monoclinic GaNi2 in C2/m, no. 12 was studied in r²SCAN, where its elastic stiffness constant C44 equals 102 GPa, its elastic stiffness constant C55 equals 61.6 GPa, its elastic stiffness constant C66 equals 114 GPa, its elastic stiffness constant C15 equals 37.7 GPa, its elastic stiffness constant C25 equals -16.0 GPa and its elastic stiffness constant C35 equals -25.0 GPa.

orthorhombic CuNi2Sc2 in Immm, no. 71 was studied in r²SCAN, where its elastic stiffness constant C11 equals 184 GPa, its elastic stiffness constant C12 equals 117 GPa, its elastic stiffness constant C13 equals 85.3 GPa, its elastic stiffness constant C22 equals 177 GPa, its elastic stiffness constant C23 equals 80.5 GPa and its elastic stiffness constant C33 equals 176 GPa.

tetragonal FO3ScSr2 in P4/nmm, no. 129 was studied in r²SCAN, where its elastic stiffness constant C11 equals 176 GPa, its elastic stiffness constant C12 equals 70.5 GPa, its elastic stiffness constant C13 equals 68.5 GPa, its elastic stiffness constant C33 equals 176 GPa, its elastic stiffness constant C44 equals 41.5 GPa and its elastic stiffness constant C66 equals 65.9 GPa.

β-Cu2HgI4 in I-42m was studied in r2SCAN+rVV10, where its elastic stiffness constant C11 equals 35.1 GPa, its elastic stiffness constant C12 equals 24.7 GPa, its elastic stiffness constant C13 equals 19.4 GPa, its elastic stiffness constant C33 equals 28.4 GPa, its elastic stiffness constant C44 equals 12.0 GPa and its elastic stiffness constant C66 equals 17.5 GPa.